The reaction O-H* + Ru(tmm)(CO)3 → O-Ru(CO)3(tmm·H)* (Ru(tmm)(CO)3 = tricarbonyl(trimethylenemethane)ruthenium) at a full inhibitor layer of butanethiol (bound by BuSH → C4H9S* + H*; 0.7 per nm²) on dehydrated amorphous SiO2 with 1.4 free OH groups per nm² and strained, exposed Si atoms (1.45 nm² surface unit cell) was studied in ωB97M-V//r2SCAN+rVV10 (remark: not checked against measurements; one patch of a glass that a learned potential made; the slab has a lower form), where its reaction energy (from the separated reactants to the adsorbed products) equals -0.97 eV.
The reaction [C6H12BO2]* + MoCl5 → Cl* + [C6H12BO2]MoCl4* at a full inhibitor layer of pinacolborane (bound by HBpin → BC6H12O2* + ½ H2; 2.7 per nm²) on bare W(110) (1.48 nm² cell) was studied in rev-vdW-DF2//r2SCAN+rVV10 (remark: not checked against measurements; other bonds change too), where its reaction energy (from the separated reactants to the adsorbed products) equals -4.23 eV.
The reaction GaCl3 → GaCl2* + Cl* at a full inhibitor layer of (dimethylamino)trimethylsilane (bound by SiMe3(NMe2) + H* → SiC3H9* + C2H7N; 2.5 per nm²), less one molecule per cell, on amorphous HfO2 with 6.7 OH per nm² (1.19 nm² cell) was studied in rev-vdW-DF2//r2SCAN+rVV10 (remark: not checked against measurements; one patch of a glass that a learned potential made), where its reaction energy (from the separated reactants to the adsorbed products) equals -1.77 eV.
The reaction Ru(EtCp)2 → C14H17Ru* + H* (by C-H scission, on the surface's metal atoms; Ru(EtCp)2 = bis(ethylcyclopentadienyl)ruthenium) at a full inhibitor layer of diethyl disulfide (bound by Et2S2 → 2 C2H5S*; 2.8 per nm²), less one molecule per cell, on pristine TiN(100) (1.78 nm² surface unit cell) was studied in r2SCAN+rVV10 (remark: not checked against measurements; other bonds change too), where its reaction energy (from the separated reactants to the adsorbed products) equals 1.13 eV.
The reaction Ru(tmm)(CO)3 → Ru(tmm)(CO)2* + CO* (Ru(tmm)(CO)3 = tricarbonyl(trimethylenemethane)ruthenium) at a full inhibitor layer of imidazole (bound by imidazole → C3H3N2* + ½ H2; 6.1 per nm²), less one molecule per cell, on clean Cu(111) (1.48 nm² surface unit cell) was studied in r2SCAN+rVV10 (remark: not checked against measurements; a surface atom is drawn up, over an unknown barrier), where its reaction energy (from the separated reactants to the adsorbed products) equals 1.23 eV.
Within r2SCAN+rVV10, the reaction HfCl4 → HfCl3* + Cl* at a full inhibitor layer of (dimethylamino)trimethylsilane (bound by SiMe3(NMe2) → SiC5H14N* + ½ H2; 2.2 per nm²) on clean Ru(10-10) (0.92 nm² surface unit cell) (remark: not checked against measurements; r2SCAN+rVV10's magnetism here may be an artefact) is found to have a reaction energy (from the separated reactants to the adsorbed products) of -2.20 eV.
Within r2SCAN+rVV10, the reaction Si-H* + Si3H8 → Si-SiH3* + SiH3(SiH3) on Si(110), with one H on each top Si atom (1.25 nm² cell) (remark: not checked against measurements) is found to have a reaction energy (from the separated reactants to the adsorbed products) of -0.33 eV, a reaction energy (from the separated reactants to the separated products) of -0.14 eV and a desorption energy of the gaseous product of 0.19 eV.
The reaction O-H* + MoCl5 → O-MoCl4* + HCl at a full inhibitor layer of pyridine (bound by pyridine → C5H4N* + H*; 2.0 per nm²), less one molecule per cell, on model native oxide of Mo: a-MoO3, 4.1 OH nm⁻² (1.46 nm² surface unit cell) was studied in HSE06-D3(BJ)//r2SCAN+rVV10 (remark: not checked against measurements; a structure isn't fully relaxed; its electronic state is in doubt; one patch of a glass that a learned potential made), where its reaction energy (from the separated reactants to the adsorbed products) equals -1.37 eV.